{"compound": "tetragonal BTO", "method": "HSE06 hybrid DFT", "theoretical min. direct gap [eV]": 3.69, "expt.": "smallest direct gap = 3.05 eV (298 K, optical absorption)"}
{"compound": "TiSnS3", "space_group": "#62", "method": "HSE06 hybrid DFT", "theoretical min. direct gap [eV]": 0.85}
{"compound": "lutetium oxyhydroxide", "space_group": "#62", "method": "r2SCANh", "theoretical min. direct gap [eV]": 5.73, "crystal density [g/cm^3]": 8.51, "ΔE vs. competing phases [meV/atom]": 21}
{"compound": "Hg7Ga11Ge7P25", "space_group": "#1", "method": "r2SCAN meta-GGA", "theoretical min. direct gap [eV]": 1.08}